| formula | method | remark | result |
|---|---|---|---|
| rhombohedral KErS2(10-14)/cubic GeTe(110) interface | r2SCAN+rVV10 with HSE06 band edges | 4f levels left out | barrier height for holes going from the film to the substrate -1.57 eV; barrier height for electrons going from the substrate to the film 1.35 eV |
| tetragonal BaTiO3(110)/orthorhombic ScAlN2(110) [wurtzite (10-10)] interface | r2SCAN+rVV10 with HSE06 band edges | - | barrier height for holes going from the film to the substrate -2.50 eV; barrier height for electrons going from the substrate to the film -3.42 eV |
| cubic BeS(111)B/hexagonal InGaO3(0001) | r2SCAN+rVV10 | - | work of separation 1.59 J m-2; shortest film–substrate distance 1.51 Å; interfacial dipole shift 0.128 eV |
| tetragonal Na3PaF8(112)/cubic Si(111) interface, fit 2 | r2SCAN+rVV10 with HSE06 band edges | - | barrier height for holes going from the film to the substrate -5.01 eV; barrier height for electrons going from the substrate to the film 0.187 eV |
| 1L-WSeS/1L-MoTeSe | r2SCAN+rVV10 | - | areal binding energy 17.5 meV/Å^2; vdW gap width 3.44 Å; dipole-induced potential step at the interface -0.0142 eV |
| orthorhombic GeSe(100)/orthorhombic BeAl2O4(010) interface, fit 2 | r2SCAN+rVV10 with HSE06 band edges | - | barrier height for holes going from the film to the substrate 3.99 eV; barrier height for electrons going from the substrate to the film -3.08 eV |
| Fm-3m CoSi2(111) on Pnma YScO3(110) | r2SCAN+rVV10 with HSE06 band edges | this method failed a lab check: a barrier's change between two metals on one substrate | electron barrier height 2.13 eV; hole barrier height 4.17 eV |
| Pt3Bi/a-SiO2 gate stack | r²SCAN | a learned potential made the glass | effective work function (EWF) 4.08 eV; Φm,vac (separated metal slab) 4.07 eV; work of adhesion Wad for rigid separation 0.065 J m-2 |